Simulation summary

Within DFT (PBEsol), Al2 As1 P1 (Pmn2₁) is found to have a shear modulus (Hill average) of 42.37 GPa, a Young's modulus (Hill average) of 107.9 GPa, a Poisson's ratio (Hill average) of 0.274, a Vickers hardness (empirical estimate) of 6.398 GPa and a longitudinal speed of sound in a polycrystal of 6.666 km/s.

Within SevenNet-0 (machine-learned potential), Al2 In2 O8 Si1 (C2/m) is found to have a shear modulus (Hill average) of 61.65 GPa, a Young's modulus (Hill average) of 162.1 GPa, a highest zone-centre vibration of the computed cell of 811.5 cm⁻¹, a Poisson's ratio (Hill average) of 0.315, a longitudinal speed of sound in a polycrystal of 6.778 km/s and a transverse speed of sound in a polycrystal of 3.526 km/s.

Within PET-OMat-S (machine-learned potential), Mo1 O6 W1 (Pc) is found to have a shear modulus (Hill average) of 60.56 GPa, a Young's modulus (Hill average) of 138.6 GPa and a Poisson's ratio (Hill average) of 0.144.

Within PET-OMat-S+D3(BJ) (machine-learned potential), Ge1 Sb4 Sn1 Te8 (Cm) is found to have a shear modulus (Hill average) of 18.02 GPa and a Young's modulus (Hill average) of 47.06 GPa.

Pb3Si3N8 (C2) was studied in PET-OMAD-S (machine-learned potential), where its shear modulus (Hill average) equals 59.71 GPa, its Young's modulus (Hill average) equals 157.5 GPa and its Poisson's ratio (Hill average) equals 0.319.

S1 Se5 (C2) was studied in MACE-MPA-0+D3(BJ) (machine-learned potential) (remark: doubtful: it relaxed to a cell whose proportions differ from the given one's by over 8%), where its shear modulus (Hill average) equals 6.57 GPa, its Young's modulus (Hill average) equals 17.69 GPa, its highest zone-centre vibration of the computed cell equals 285.1 cm⁻¹, its energy of mixing from Se and S in the P3121 structure equals 14.24 meV/atom and its Poisson's ratio (Hill average) equals 0.346.

C1 Mo1 V1 (I-4m2) was studied in PET-OMAD-S (machine-learned potential), where its shear modulus (Hill average) equals 79.69 GPa, its Young's modulus (Hill average) equals 210.4 GPa, its elastic constant C11 equals 492.6 GPa, its elastic constant C12 equals 142.8 GPa, its elastic constant C13 equals 161.0 GPa and its elastic constant C33 equals 159.2 GPa.

Mg1 Sb2 (P2₁/m) was studied in PET-OMat-S (machine-learned potential), where its shear modulus (Hill average) equals 13.35 GPa and its Young's modulus (Hill average) equals 35.33 GPa.

Pt6Si2Ge (P-6) was studied in PET-OMAD-S (machine-learned potential), where its shear modulus (Hill average) equals 46.30 GPa, its Young's modulus (Hill average) equals 129.7 GPa, its highest zone-centre vibration of the computed cell equals 365.6 cm⁻¹, its Poisson's ratio (Hill average) equals 0.400, its longitudinal speed of sound in a polycrystal equals 4.119 km/s and its transverse speed of sound in a polycrystal equals 1.679 km/s.

MgPtO2 (R-3m) was studied in MACE-MPA-0 (machine-learned potential), where its shear modulus (Hill average) equals 57.88 GPa, its Young's modulus (Hill average) equals 148.6 GPa, its elastic constant C11 equals 163.5 GPa, its elastic constant C12 equals 72.63 GPa, its elastic constant C13 equals 51.46 GPa and its elastic constant C33 equals 416.8 GPa.

F12 O8 Pb1 Sn1 Zr6 (F-43m) was studied in SevenNet-0 (machine-learned potential), where its shear modulus (Hill average) equals 62.66 GPa, its Young's modulus (Hill average) equals 164.3 GPa, its highest zone-centre vibration of the computed cell equals 587.2 cm⁻¹, its energy of mixing from PbZr3O4F6 and SnZr3O4F6 in the Fm-3m structure equals -2.757 meV/atom, its Poisson's ratio (Hill average) equals 0.311 and its longitudinal speed of sound in a polycrystal equals 6.157 km/s.

Ag1 Cu3 Hf2 Sc2 (I4mm) was studied in PET-OMat-S (machine-learned potential), where its shear modulus (Hill average) equals 30.20 GPa, its Young's modulus (Hill average) equals 81.92 GPa, its highest zone-centre vibration of the computed cell equals 221.0 cm⁻¹ and its energy of mixing from ScHfCu2 and ScHfAg2 in the P4/mmm structure equals 14.69 meV/atom.

Within DFT (PBE), Al1 In1 O3 (R3c) is found to have a shear modulus (Hill average) of 94.38 GPa, a Young's modulus (Hill average) of 238.4 GPa, an elastic constant C11 of 351.5 GPa, an elastic constant C12 of 142.9 GPa and an elastic constant C13 of 81.35 GPa.

Al1 Ga1 Ni4 Re2 (C2/m) was studied in PET-OMat-S (machine-learned potential), where its shear modulus (Hill average) equals 63.30 GPa and its Young's modulus (Hill average) equals 172.5 GPa.

RbLaSi4 (C2221) was studied in PET-OMat-S (machine-learned potential), where its shear modulus (Hill average) equals 23.91 GPa, its Young's modulus (Hill average) equals 62.68 GPa, its highest zone-centre vibration of the computed cell equals 394.2 cm⁻¹, its Poisson's ratio (Hill average) equals 0.311, its longitudinal speed of sound in a polycrystal equals 4.723 km/s and its transverse speed of sound in a polycrystal equals 2.475 km/s.

Within SevenNet-0 (machine-learned potential), Ga3 O6 Y1 (R3) is found to have a shear modulus (Hill average) of 60.31 GPa, a Young's modulus (Hill average) of 160.9 GPa, an energy of mixing from Y2O3 and Ga2O3 in the R-3c structure of 34.70 meV/atom, a Poisson's ratio (Hill average) of 0.334, a longitudinal speed of sound in a polycrystal of 6.408 km/s and a transverse speed of sound in a polycrystal of 3.200 km/s.